Simulation summary

At the GGA-PBE level, ordered HgS₀.₂₅Se₀.₅Te₀.₂₅ [No. 156] (remark: doubtful: it includes the strain energy of another functional's geometry) shows a formation enthalpy of -0.18 eV atom⁻¹. According to GGA-PBE, Hf2ZrTiO8 [Pmm2] (remark: doubtful: it includes the strain energy of another functional's geometry) has a formation enthalpy of -3.33 eV atom⁻¹.